Simulation summary

formula; space group; system; method; remark; result
cubic elemental silver; Fm-3m, No. 225; -; r2SCAN + SOC; not checked against measurements; ρλ at constant λ 8.51 ×10⁻¹⁶ Ω m²
alpha-gallium(III) nitride; -; Mo-on-Ga substitution, charge state +1, 2 unpaired electrons, free-carrier scattering neglected, defect concentration 1 × 10²⁰ cm⁻³, directionally averaged; r2SCAN + T-matrix and Boltzmann transport; "this method missed its lab check on dopants that give free carriers; the defect's scattering is probably a little low; leaves out scattering by the defect's spin or reorientation"; phonon thermal conductivity at 300 K with defect-induced force-constant changes but no mass difference 163 W/(m K)
a-In-Ga-O (cation ratio In:Ga = 1:1); -; In atom (bonded to 5 O at 2.08 to 2.19 Å), defect-free quenched configuration #1; LAK on r2SCAN geometries; "such values missed their lab check, which had only other elements; a learned potential made the glass"; ¹¹⁵In nuclear quadrupole coupling constant (C_Q) 232 MHz
beta-Ga2O3; C2/m; Co on Ga's site, in its lowest form at each charge; r2SCAN; "the spin is unsure; not checked against measurements"; "relaxation volume in charge state 0 -3.3 Å3; strain derivative of the formation energy in charge state 0 under tensile biaxial strain in the (001) plane 53 meV/%; formation energy change per unit tensile strain under [100] uniaxial stress, defect charge 0 11 meV/%"
pristine monoclinic HfO2(001); -; "O atom (in ClMoO2; bonded to Mo, and to Hf of the surface) of reacted MoO2Cl2 (split into ClMoO2 (on Hf and O) and Cl (on Hf)), adsorbed at a surface density of 0.95 × 10¹⁴ per cm²"; r2SCAN+rVV10; "the surface is metastable, as it has a lower form; other products may be lower"; "r(O-Mo) 1.81 angstrom; r(O_ads–Hf_surf) 2.01 angstrom; vertical distance above the highest heavy atom of the adsorbate-free surface 0.8 angstrom"
zinc-blende GaP; F-43m; interstitial P, charge +1, Cs symmetry, local vibrational mode: the 3rd highest of 6 found about its light atoms; r2SCAN; further local modes may be missing; "harm. freq. 433 1/cm; harmonic vibrational frequency (64-site supercell, single k-point) 430 1/cm"
rock-salt TaC; Fm-3m; averaged over orientations, single crystal with fully diffuse surfaces; r2SCAN + a Boltzmann size-effect model; "not checked against measurements; its bulk resistivity comes from a calculation that missed its lab check; the phonons aren't converged"; "square-wire resistivity at 295 K and 5 nm linewidth 34.6 μΩ-cm; square-wire resistivity at 295 K and 10 nm linewidth 27.4 μΩ-cm; square-wire resistivity at 295 K and 20 nm linewidth 24.0 μΩ-cm; square-wire resistivity at 295 K and 50 nm linewidth 22.1 μΩ-cm"
H-terminated Si(100)-(2×1), one H per surface dimer atom; -; reaction Si-H* + Ru(tmm)(CO)3 → Si-Ru(CO)3(tmm·H)* (Ru(tmm)(CO)3 = tricarbonyl(trimethylenemethane)ruthenium), 1.18 nm² of surface per supercell; HSE06-D3(BJ)//r2SCAN+rVV10; not checked against measurements; final-state energy with products adsorbed, relative to reactants at infinite separation -0.98 eV
R3m-phase InGaZnO4 doped on the Zn site at Si/(Si + Zn) = 11.1 at.% (1.4×10²¹ Si atoms/cm³); -; Ga/Zn layer-ordered crystal, periodic neutral dopants, pristine r2SCAN cell, no SOC; HSE06 on r2SCAN geometries; not checked against measurements; M_rms·V_cell for dopant scattering of electrons (q = 0.73 Å⁻¹, states 1.51 eV from Ec) 17 eV Å³
reaction of [Ni(H2O)6]²⁺ with C2H4N4 in water to give [Ni(C2H4N4)(H2O)5]²⁺ and H2O; -; ligand, in any protonation state: 3-amino-1,2,4-triazole; PBE0-D3(BJ)/SMD//B3LYP-D4 with no outer waters; "the same calculation in ωB97M-V/SMD missed its lab check; the method's mean absolute error on like measurements is 8.8 log units"; log10 of the association constant at 25 °C 4.3
In2O3 (amorphous); -; "O atom (bonded to 3 In; 3.19 Å from the defect) at an O vacancy holding two H (charge 0; as two H on metals; the missing O was bonded to 4 In; nearest metals In at 2.1 Å, In at 2.4 Å, In at 2.7 Å, In at 2.8 Å and In at 3.5 Å)"; r2SCAN; "not checked against measurements; a learned potential made the glass; includes a lasting rearrangement of the glass; with the core hole its sign may differ"; "initial-state O 1s core-level binding energy shift relative to the O average in the defect-free film 0.11 eV; initial-state O 1s core-level shift (CLS) from the same atom's binding energy in the pristine structure 0.12 eV"
face-centered cubic cobalt; -; substitutional Au; RPBE; this method missed its lab check; "relaxation volume 7.6 Å3; formation energy sensitivity to equibiaxial tensile strain in the (111) plane, ∂E_form/∂ε -130 meV/%; strain derivative of the defect formation energy under uniaxial tension along [100] -24 meV/%"
a-TiO2 (4.1 OH/nm²); -; "reaction C5H13O3Si* + H* → C5H14O3Si at a full inhibitor layer of trimethoxy(propyl)silane (bound by Si(nPr)(OMe)3 + H* → SiC5H13O2* + CH4O; 2.0 per nm²), 1.46 nm² of surface per supercell"; rev-vdW-DF2//r2SCAN+rVV10; "r2SCAN+rVV10 missed its lab check on layers' densities and losses; one patch of a glass that a learned potential made"; "activation energy barrier 0.78 eV; reaction energy before product desorption 0.75 eV; reaction energy to the separated products 2.30 eV; energy required to desorb the gaseous product 1.55 eV"
multilayer WS2 (layers: 5, stacking: AbA BaB AcA BaB AbA); -; stacking listed bottom to top, anions in uppercase; LDA; "not checked against measurements; the LDA lacks long-range dispersion"; binding energy per interface between layers 12.38 meV/Å²
AlMe2(OiPr) adsorbed on amorphous InGaZnO4 with 6.9 OH per nm²; -; coverage 0.86 per nm², intact; r2SCAN+rVV10; "one small patch, and a learned potential made the glass; the surface is metastable, as it has a lower form; a bond of the surface opens"; "Bader net charge on the adsorbed molecule or its fragments 0.14 e; adsorption-induced vacuum level shift 0.13 eV"
gaseous VMe4; -; name: tetramethylvanadium; CCSD(T)//ωB97X-D3(BJ); not checked against measurements; "ionisation energy (vertical) 7.23 eV; first adiabatic ionization energy 7.05 eV; vertical first electron affinity 1.10 eV; adiabatic electron affinity 1.55 eV; vertical photodetachment energy of the anion 1.87 eV"
splitting of surface-bound SiOC(CH3)(CHC(CH3)(O)) into surface-bound acac and one Si adatom on the (111) face of Mo; -; acac: acetylacetonate; harmonic transition-state theory on optB88-vdW//rev-vdW-DF2; "the same calculation in rev-vdW-DF2 missed its lab check on barriers; the barrier may be too low, as DFT didn't follow the whole path"; "log10 of the forward rate constant in s⁻¹ at 200 °C 8.8; log10 of the forward rate constant in s⁻¹ at 300 °C 9.6; log10 of the forward rate constant in s⁻¹ at 400 °C 10.1; log10 kb (s⁻¹ per site, unit coverages) at 300 °C 3.0"
SiPh(OMe)3 adsorbed on amorphous SiO2 with 4.1 Si-CH3 per nm²; -; undissociated, 0.69 molecules/nm²; r2SCAN+rVV10; one small patch, and a learned potential made the glass; "Bader net charge on the adsorbed molecule or its fragments 0.03 e; adsorption-induced vacuum level shift -0.02 eV"
an extra Sn atom in amorphous TiN; -; relaxed from the largest voids, mean over sites; r2SCAN; "this method missed its lab check; a learned potential made the glass; the glass settled further at some sites; single hops understate the barrier to diffusion"; "lowest single-hop migration barrier 2.17 eV; saddle-point solution energy of the lowest-barrier hop vs. bulk Sn 3.59 eV"
cleavage of the GeBr–H bond in gas-phase GeHBr; -; -; r2SCAN-D4//ωB97X-D3(BJ); not checked against measurements; BDE at 0 K 2.69 eV
dissociation step *CH3CO → *CH3 + *CO on the (10-15) facet of Ru; -; -; harmonic transition-state theory on optB88-vdW//rev-vdW-DF2; the same calculation in rev-vdW-DF2 missed its lab check on barriers; "log10 of the forward rate constant in s⁻¹ at 200 °C 6.6; log10 of the forward rate constant in s⁻¹ at 300 °C 7.9; log10 of the forward rate constant in s⁻¹ at 400 °C 8.9; log10 kb (s⁻¹ per site, unit coverages) at 300 °C 1.2"
Br adlayer on the Si-terminated t-MoSi2(112) surface; -; slab area 1.24 × 10⁻¹⁴ cm² per cell; optB88-vdW//rev-vdW-DF2; "not checked against measurements; the surface itself rearranges"; "mean formation energy per adsorbate at 6.5 per nm², against Br2(g) -1.74 eV; mean formation energy per adsorbate at 8.1 per nm², against Br2(g) -1.58 eV; mean formation energy per adsorbate at 9.7 per nm², against Br2(g) -1.37 eV"
the reaction Ti(CH3CH(CH2)CH3)Br3* → Ti(CH3C(CH2)CH3)Br3* + H* on Al-terminated γ-TiAl(110); -; -; rev-vdW-DF2; this method puts whole depositions too far uphill; surface reaction energy ΔE, each adsorbate in its own cell 0.15 eV
monoclinic boron carbide; Cm, No. 8; interstitial Cu; HSE06; "a lower state may be missing; less sure for a partly filled d or f shell; the host's gap may be too narrow; this method missed its lab check"; "ε(+/−) − Ev 2.97 eV; Ec − ε(+/−) 0.83 eV"
gaseous InH3; -; name: indium trihydride; binary-encounter-Bethe (BEB) theory on Hartree-Fock orbitals with an ωB97M-V threshold; not checked against measurements; "peak electron-impact TICS 5.56 Å²; electron energy at which the ionization cross section peaks 68 eV"
gas-phase dissociative ionization e⁻ + LaHEt2 → LaEt2⁺ + H + 2 e⁻; -; -; PBE0-D3(BJ)//ωB97X-D3(BJ); not checked against measurements; 0 K thermochemical threshold energy 7.50 eV
Ir adatom on suspended single-layer 1H-MoS2 with a single Nb_Mo substitution; -; at the transition state for crossing the sheet; r2SCAN+rVV10; -; "minimum Ir–Nb separation 2.96 angstrom; energy penalty for distorting the sheet 6.66 eV"
the reaction Ta((CH3)3CN)* → Ta* + (CH3)3CN* on Si-terminated TaSi2(10-12); -; -; optB88-vdW//rev-vdW-DF2; this method puts whole depositions too far uphill; surface reaction energy ΔE, each adsorbate in its own cell 0.66 eV
reaction chd* → cyclo[CH2CHCHCHCHCH]* + H* on Al-terminated RuAl(100); -; chd: 1,3-cyclohexadiene; rev-vdW-DF2; not checked against measurements; surface reaction energy ΔE, each adsorbate in its own cell 0.14 eV
polar Pca2₁ Hf0.5Zr0.5O2 with cation-site fractions of 12.5% Al and 12.5% Nb; -; σ = 0, Hf12Zr12Al4Nb4O64 SQS (one configuration), monodomain, direction 1 = longest axis, direction 3 = +P defined from the fluorite structure; r2SCAN; "not checked against measurements; uncertain, as one strain is very soft"; "piezoelectric strain coefficient d31 -108.0 pm/V; piezoelectric strain coefficient d32 2.9 pm/V; piezoelectric strain coefficient d15 -37.7 pm/V; piezoelectric strain coefficient d24 -14.8 pm/V"
otherwise hydrogen-terminated Ge(001) 2x1 surface; -; reaction SiH3Cl(g) → SiH2Cl* + H* (dissociative adsorption) at the two atoms of one dimer (bare Ge and bare Ge), slab model with a 2.56 nm² lateral cell; transition-state theory on rev-vdW-DF2//r2SCAN+rVV10; r2SCAN+rVV10 missed its lab check on barriers; "log10(rate/s⁻¹) per free site from the gas at 1 Torr, 300 °C -0.3; log10(rate/s⁻¹) per free site from the gas at 1 Torr, 400 °C 0.0; log10(rate/s⁻¹) per free site from the gas at 1 Torr, 500 °C 0.3; log10 of the surface reaction rate constant in s⁻¹, starting from the adsorbed state, at 300 °C 7.0; log10 of the surface reaction rate constant in s⁻¹, starting from the adsorbed state, at 400 °C 7.7; log10 of the surface reaction rate constant in s⁻¹, starting from the adsorbed state, at 500 °C 8.3"
H interstitial in amorphous Ga-Zn-O (Ga:Zn = 1:5); -; averaged over samples, Fermi level at EC, chemical potential from ½H2; HISS; "a learned potential made the glass; the activation energy is too high, to judge by measurements"; E_f + Em (lowest formation energy, long-range migration barrier), q = +1 0.83 eV